Computed values

At the HSE06 on r2SCAN+rVV10 geometries level, AlN in the flat-layer P6_3/mmc-type hexagonal structure (planarity imposed), 25% of cation sites occupied by Sc (Al36Sc12N48 SQS supercell, one configuration, coherent with wurtzite (0001) at -2% biaxial strain) (remark: this method missed its lab check) shows a calculated band gap (counting any defect levels) of 2.85 eV.